conversion of Mo(PF3)6(g) + 2 SiCl4(g) + 4 H2(g) into MoSi2(s) + 6 PF3(g) + 8 HCl(g); r²SCAN+rVV10//rev-vdW-DF2 (remark: this method missed its lab check, putting depositions too far uphill); thermodynamic driving force as ΔG of reaction at 200 °C, each gas at 1 bar: 3.18 eV; thermodynamic driving force as ΔG of reaction at 300 °C, each gas at 1 bar: 2.02 eV; thermodynamic driving force as ΔG of reaction at 400 °C, each gas at 1 bar: 0.88 eV
reaction Sc(Me-amd)3(g) + 3 [Al(CH3)2Cl]2(g) → Al3Sc(s) + 3 Al(CH3)Cl2(g) + 3 CH3CHNCH3(g) + 9/2 C2H4(g) + 3 HCN(g) + 6 H2(g), Me-amd: N,N'-dimethylacetamidinate; RPBE//rev-vdW-DF2 (remark: this method missed its lab check, putting depositions too far uphill); thermodynamic driving force as ΔG of reaction at 300 °C, each gas at 1 bar: 0.48 eV; thermodynamic driving force as ΔG of reaction at 400 °C, each gas at 1 bar: -1.59 eV
reaction Ni(PF3)4(g) + 1/2 [AlI3]2(g) + 3/2 H2(g) → NiAl(s) + 4 PF3(g) + 3 HI(g); RPBE//rev-vdW-DF2 (remark: this method missed its lab check, putting depositions too far uphill); thermodynamic driving force as ΔG of reaction at 200 °C, each gas at 1 bar: -0.21 eV
reaction RuCp2(g) + CH3CH2OH(g) → Ru(s) + 2 CpH(g) + CH3CHO(g); rev-vdW-DF2 (remark: this method missed its lab check, putting depositions too far uphill); thermodynamic driving force as ΔG of reaction at 200 °C, each gas at 1 bar: -0.16 eV
reaction 1/2 [RhCl(CO)2]2(g) + 1/3 H2(g) → Rh(s) + 2 CO(g) + 2/3 HCl(g) + 1/3 Cl(g); r²SCAN+rVV10//rev-vdW-DF2 (remark: this method missed its lab check, putting depositions too far uphill); thermodynamic driving force as ΔG of reaction at 300 °C, each gas at 1 bar: 0.74 eV; thermodynamic driving force as ΔG of reaction at 400 °C, each gas at 1 bar: 0.45 eV
reaction Co(Me-amd)2(g) → Co(s) + 2 CH3CN(g) + C2H4(g) + 2 HCN(g) + 3 H2(g), Me-amd: N,N'-dimethylacetamidinate; r²SCAN+rVV10//rev-vdW-DF2 (remark: this method missed its lab check, putting depositions too far uphill); thermodynamic driving force as ΔG of reaction at 200 °C, each gas at 1 bar: -0.04 eV